Calculated properties

Compound  Space group  Case  Functional  Remark  Result
WRh2Co  Ama2  -  PBEsol+DMFT  -  max. long-lived d moment (PM state) 0.348 μ_B; max. instantaneous d moment 1.510 μ_B; QP mass enhancement 1.394
Mn$_{3}$Co$_{5}$Ni$_{2}$  P4mm  -  PBEsol+DMFT  not the ground state  max. long-lived d moment (PM state) 2.220 μ_B; max. instantaneous d moment 2.827 μ_B
Co$_{4}$Fe$_{3}$Ni  P$\bar{4}$m2  -  PBEsol+DMFT  -  max. long-lived d moment (PM state) 1.747 μ_B; max. instantaneous d moment 2.349 μ_B
CoAu5  P4/mmm  -  PBEsol+DMFT  -  max. long-lived d moment (PM state) 1.785 μ_B; max. instantaneous d moment 1.939 μ_B
manganese aluminum (MnAl)  Pm$\bar{3}$m  substitutional Zn impurity at the Mn site, sublattice concentration 1/16  PBEsol+DMFT  -  max. long-lived d moment (PM state) 2.697 μ_B; max. instantaneous d moment 3.038 μ_B
Nb$_{2}$MoCrN$_{4}$  C2/m  -  PBEsol+DMFT  -  max. long-lived d moment (PM state) 2.619 μ_B; max. instantaneous d moment 2.898 μ_B
Nb$_{2}$Cu$_{3}$Al  P6$_{3}$/mmc  substitutional Hf impurity at the Nb site, sublattice concentration 1/12  PBEsol+DMFT  -  max. long-lived d moment (PM state) 0.547 μ_B; max. instantaneous d moment 1.841 μ_B
CoPdAs$_{6}$ (1 0 0)  C2/m  8.4 Å slab  PBEsol+DMFT  -  max. long-lived d moment (PM state) 0.041 μ_B; max. instantaneous d moment 1.343 μ_B; QP mass enhancement 1.052
FePt$_{3}$  P4/mmm  -  PBEsol+DMFT  -  max. long-lived d moment (PM state) 2.913 μ_B; max. instantaneous d moment 3.053 μ_B
B19′ NiTi  -  -  PBEsol+DMFT  -  max. long-lived d moment (PM state) 0.118 μ_B; max. instantaneous d moment 1.631 μ_B; QP mass enhancement 1.212
Co3NiO8  R-3m  sheet, 1 layer  PBEsol+DMFT  -  max. long-lived d moment (PM state) 0.780 μ_B; max. instantaneous d moment 1.578 μ_B; QP mass enhancement 2.027
TiVN (11$\bar{2}$0)  P3m1  5.8 Å slab  PBEsol+DMFT  -  max. long-lived d moment (PM state) 1.027 μ_B; max. instantaneous d moment 2.114 μ_B; QP mass enhancement 1.813
WRh$_{2}$Al  P4/mmm  -  PBEsol+DMFT  -  max. long-lived d moment (PM state) 0.023 μ_B; max. instantaneous d moment 1.197 μ_B; QP mass enhancement 1.054
BaCo$_{6}$As$_{4}$ (1 0 1)  I4/mmm  7.4 Å slab  PBEsol+DMFT  -  max. long-lived d moment (PM state) 0.884 μ_B; max. instantaneous d moment 1.515 μ_B; QP mass enhancement 2.260
La$_{2}$Co$_{3}$NiSi$_{4}$  C222  substitutional Al impurity at the Co site (site 1 of 3), sublattice concentration 1/9  PBEsol+DMFT  -  max. long-lived d moment (PM state) 0.495 μ_B; max. instantaneous d moment 1.450 μ_B
MnS2  P-3m1  -  PBEsol+DMFT  -  max. long-lived d moment (PM state) 2.947 μ_B; max. instantaneous d moment 3.215 μ_B
TiCu$_{2}$  P6$_{3}$/mmc  -  PBEsol+DMFT  -  max. long-lived d moment (PM state) 0.739 μ_B; max. instantaneous d moment 1.793 μ_B
Ba$_{2}$Ti$_{2}$O$_{5}$  P4/mmm  -  PBEsol+DMFT  -  max. long-lived d moment (PM state) 0.230 μ_B; max. instantaneous d moment 1.312 μ_B
Mn$_{2}$CoAl  F$\bar{4}$3m  -  PBEsol+DMFT  -  max. long-lived d moment (PM state) 3.166 μ_B; max. instantaneous d moment 3.421 μ_B
Ti$_{2}$NiAl$_{3}$  P6$_{3}$/mmc  -  PBEsol+DMFT  -  max. long-lived d moment (PM state) 0.418 μ_B; max. instantaneous d moment 1.681 μ_B; QP mass enhancement 1.334
triiron silicide (Fe$_{3}$Si)  Fm$\bar{3}$m  substitutional Ir impurity at the Si site, sublattice concentration 1/8  PBEsol+DMFT  -  max. long-lived d moment (PM state) 2.307 μ_B; max. instantaneous d moment 2.596 μ_B
La$_{2}$RhIn$_{8}$  P4/mmm  substitutional Ag impurity at the In site (site 2 of 3), doped with 12.5% silver  PBEsol+DMFT  -  max. long-lived d moment (PM state) 0.040 μ_B; max. instantaneous d moment 1.131 μ_B
Fe$_{8}$MnSi$_{15}$  I4mm  -  PBEsol+DMFT  -  max. long-lived d moment (PM state) 3.180 μ_B; max. instantaneous d moment 3.405 μ_B
potassium manganese chloride (KMnCl$_{3}$)  P4/mbm  -  PBEsol+DMFT  not the ground state  max. long-lived d moment (PM state) 4.865 μ_B; max. instantaneous d moment 4.878 μ_B